Calculations on YbBr2 (Pbcn) with r2SCAN yield a density ρ of 5.64 g cm⁻³, an energy above the convex hull of competing phases of 15 meV atom⁻¹ and a cohesive energy (E_coh) of 3.74 eV atom⁻¹.
Experiment gives Bi2(SO4)3 (phase not stated) a density of 5.08 g/cm³. With r2SCAN, we obtain for Bi2(SO4)3 (C2/c) a density ρ of 4.83 g cm⁻³, an energy above the convex hull of competing phases of -38 meV atom⁻¹ and a cohesive energy (E_coh) of 4.26 eV atom⁻¹.
Calculations on Sc3S4 (Cmmm) with r2SCAN yield a density ρ of 3.13 g cm⁻³, an energy above the convex hull of competing phases of 6 meV atom⁻¹, a cohesive energy (E_coh) of 5.61 eV atom⁻¹ and a DOS(E_F) of 0.26 per eV per atom.
Calculations on Li2Cd5 (C2/c) with r2SCAN yield a density ρ of 7.00 g cm⁻³, an energy above the convex hull of competing phases of 22 meV atom⁻¹, a cohesive energy (E_coh) of 1.40 eV atom⁻¹ and a DOS(E_F) of 0.26 per eV per atom.
Calculations on PrLuO3 (Pnma) with r2SCAN yield a density ρ of 8.37 g cm⁻³ and an energy above the convex hull of competing phases of -2 meV atom⁻¹.
Calculations on Li2MgTiO4 (I-4m2) with r2SCAN yield a density ρ of 3.51 g cm⁻³, an energy above the convex hull of competing phases of 28 meV atom⁻¹ and a cohesive energy (E_coh) of 5.48 eV atom⁻¹.
With optB86b-vdW, we obtain for Bi3Se4Br (C2/m) a density ρ of 7.37 g cm⁻³ and an energy above the convex hull of competing phases of 10 meV atom⁻¹.
Calculations on CuAu-type InGaAs2 with r2SCAN yield a density ρ of 5.44 g cm⁻³, an energy above the convex hull of competing phases of 24 meV atom⁻¹ and a cohesive energy (E_coh) of 3.14 eV atom⁻¹.
With r2SCAN, we obtain for TbMoFe11 (Imm2) a density ρ of 8.30 g cm⁻³, an energy above the convex hull of competing phases of 53 meV atom⁻¹ and a DOS(E_F) of 0.66 per eV per atom.
With r2SCAN, we obtain for CdMn4Se8 (F-43m) a density ρ of 5.32 g cm⁻³, an energy above the convex hull of competing phases of 40 meV atom⁻¹, a cohesive energy (E_coh) of 3.33 eV atom⁻¹ and a DOS(E_F) of 0.38 per eV per atom.
With r2SCAN+rVV10, we obtain for Ta3W2 (I4/mmm) a density ρ of 17.89 g cm⁻³, an energy above the convex hull of competing phases of 4 meV atom⁻¹, a cohesive energy (E_coh) of 8.45 eV atom⁻¹ and a DOS(E_F) of 0.85 per eV per atom.
Calculations on LaIr2As2 (P4/nmm) with r2SCAN yield a density ρ of 11.97 g cm⁻³, an energy above the convex hull of competing phases of 9 meV atom⁻¹, a cohesive energy (E_coh) of 5.68 eV atom⁻¹ and a DOS(E_F) of 0.46 per eV per atom.